Simulation summary

α-cristobalite SiO₂(101) with 4.9 Q³ silanols/nm², C atom (in C7H11HfO2; bonded to 3 H and C) of the adsorbed product of the step O-Hf(MeCp)2(OMe)* + H2O → O-Hf(MeCp)(OH)(OMe)* + MeCpH (earlier: Hf(MeCp)2Me(OMe) binds at O-H and loses Me as CH4), coverage 0.61 per nm² by r2SCAN+rVV10 (remark: the product may have lower forms) -> bond length C-H 1.09 Å, bond length C-C 1.49 Å, height above the adsorbate-free surface's top heavy atom 1.9 Å
fluorine–magnesium neutral-atom pair in isolation, lowest electronic state found, spin-unrestricted by scalar-relativistic r2SCAN -> net number of unpaired spins (0.1 Å apart) 3, net number of unpaired spins (0.15 Å apart) 1, net number of unpaired spins (0.2 Å apart) 1, net number of unpaired spins (0.25 Å apart) 1, net number of unpaired spins (0.3 Å apart) 3, net number of unpaired spins (0.35 Å apart) 3
W(110) (clean surface), tetrakis(dimethylamido)hafnium adsorbed on a full inhibitor layer of butanal (bound by butanal → C4H7O* + ½ H2; 4.0 per nm²), less one molecule per cell,, 1.48 nm² cell by transition-state theory on rev-vdW-DF2//r2SCAN+rVV10 (remark: not checked against measurements; with estimated vibrations) -> Arrhenius activation energy of molecular desorption (250 °C) 0.82 eV, log10 of the rate constant of molecular desorption in s⁻¹ (150 °C) 9.3, log10 of the rate constant of molecular desorption in s⁻¹ (250 °C) 11.2, log10 of the rate constant of molecular desorption in s⁻¹ (350 °C) 12.4
rupture of the silicon–oxygen bond of the low-k organosilicate model compound Si(OSiH₃)(CH₃)₂-OSiH₃ by HF in an aqueous medium, 3 further explicit waters, etchant at 1 mol/L, associative path by PBE0-D3(BJ)/SMD//B3LYP-D4 (remark: this method missed its lab check) -> Gibbs energy barrier at 25 °C (largest rise from the reactants or any minimum reached first) 90.3 kJ/mol, log10 of the Eyring rate per bond in s⁻¹ (25 °C, 1 mol/L of etchant) -3.0
gaseous IrCp(CO)(NH3), name: ammine(carbonyl)(cyclopentadienyl)iridium by ωB97M-V without VV10//ωB97X-D3(BJ) -> dipole moment 4.85 D
atomic oxygen adsorbed on the GaN(10-10) surface with one NH₂ on each topmost Ga atom and one H on each topmost N atom, coverage 1.01 per nm², reacted: NOH2 (with NH2 from the surface, on Ga) by RPBE-D3//r2SCAN+rVV10 (remark: not checked against measurements; other products may be lower) -> reactive adsorption energy from the gas (negative if exothermic) -3.28 eV
gas-phase DEA process e⁻ + S(OH) → S + OH⁻ by B2GP-PLYP-D3(BJ)//ωB97X-D3(BJ) (remark: not checked against measurements) -> thermochemical threshold energy at 0 K 1.45 eV
phosphorus adatom on iridium (111) by r2SCAN+rVV10 -> distance to the nearest Ir atom (at the easiest hop's saddle) 2.23 Å, height above the clean surface's outermost atom (at the easiest hop's saddle) 1.77 Å, Bader charge (at the easiest hop's saddle) 0.24 e, magnitude of its Hirshfeld spin moment (at the easiest hop's saddle) 0.00 μB
Si-rich a-SiN:H with 13 at.% H (Si₅₂N₅₆H₁₆ model), reaction Si-H + HF → Si-F + H2 of one molecule with one Si-H bond, at one 1.47 Å bond picked for a low transition state, with the attacked Si bonded to 1 H and 3 N, and the leaving H to 1 Si by transition-state theory on r2SCAN+rVV10 (remark: not checked against measurements; the glass is a bond-switching model; the highest of 2 saddles; the H passes by way of another atom; no tunnelling or back reaction) -> log10 of the prefactor in s⁻¹ (including the zero-point term, 25 °C) 13.0, log10 of the rate constant in s⁻¹ (once the molecule is beside the bond, 400 °C) 12.3, log10 of the rate per bond in s⁻¹ (in equilibrium with the gas at 1 bar, 400 °C) -2.2, log10 of the prefactor in s⁻¹ (including the zero-point term, 400 °C) 12.8, log10 of the rate constant in s⁻¹ (once the molecule is beside the bond, 900 °C) 12.5, log10 of the rate per bond in s⁻¹ (in equilibrium with the gas at 1 bar, 900 °C) 0.9
octafluorocyclobutane adsorbed on 4H-SiC(0001), with one OH on each top Si atom, coverage 1.02 per nm², intact by ωB97M-V//r2SCAN+rVV10 (remark: not checked against measurements; an idealized termination) -> adsorption energy (negative if bound) -0.38 eV
loss of neutral C₆H₆ from W(C₆H₆)(CO)₃⁻ to form W(CO)₃⁻ in the gas phase by ωB97M-V//ωB97X-D3(BJ) (remark: not checked against measurements) -> dissociation energy at 0 K 2.03 eV
extra N atom at an interstitial site in an Ru(0001)/a-Al₂O₃/Ru(0001) sandwich, 1.1 Å from the electrode's outer plane at interface 1, 10.5×10¹³ per cm² by GGA-PBEsol (remark: one site in one model) -> number of Bader electrons that the electrode gains from the defect -0.78, Bader charge of the N atom -0.87 e
Cl at the coincidence interface of Ir(111) with N-terminated wurtzite AlN(000-1), one solute atom per 0.77 nm², matched at 4:3 surface cells, rotated by 30°, AlN strained by 1% and 1% by GGA-PBEsol (remark: not checked against measurements; an idealized interface, with no sites tried inside the AlN) -> segregation energy from a substitutional site in bulk Ir (negative if bound) (most stable site) -2.90 eV
amorphous InGaZnO4 (cooled at 270 K/ps), Ga atom (bonded to 4 O; to 5 O without the defect; 2.38 Å from the defect) at an O vacancy holding two H (charge +2; as one H on metal and a hydroxyl; the missing O was bonded to 2 Ga and 1 Zn; nearest metals Ga at 1.8 Å, Zn at 1.9 Å, Ga at 2.4 Å, In at 2.8 Å and Zn at 3.6 Å) by HSE06 on r2SCAN geometries (remark: such values missed their lab check; a learned potential made the glass; includes a lasting rearrangement of the glass; the sign means little, as η is near 1) -> quadrupole coupling C_Q of ⁷¹Ga 28.1 MHz
amorphous In-Ga-Zn oxide (In:Ga:Zn = 2:1:1), Zn atom (bonded to 4 O; 2.53 Å from the defect) at interstitial H (charge -1; as a hydroxyl; nearest metals Zn at 2.5 Å, Ga at 2.8 Å, In at 2.8 Å, In at 3.0 Å and In at 3.0 Å) by r²SCAN (remark: not checked against measurements; a learned potential made the glass; it may ionize in a larger cell; metals trap two of the electrons, and in HSE06 such forms are almost never as stable as charge +1; without the cell's charged background, about 0.2 eV higher per unit of positive charge; with the core hole its sign may differ) -> initial-state Zn 1s binding-energy shift (relative to its element's mean in the defect-free film) 0.22 eV, initial-state Zn 1s binding-energy shift (relative to the same atom without the defect) 0.01 eV
Rh(111) with an adatom, reaction Rh* + Hhfac(g) → Rh(hfac)(g) + 0.5 H2(g) at the added Rh atom (originally bonded to 3 Rh), 1.55 nm² cell by rev-vdW-DF2//r2SCAN+rVV10 (remark: not checked against measurements; a structure isn't fully relaxed; another spin state is close in energy; its electronic state is in doubt; r2SCAN+rVV10's magnetism here may be an artefact) -> overall reaction energy per atom removed 2.23 eV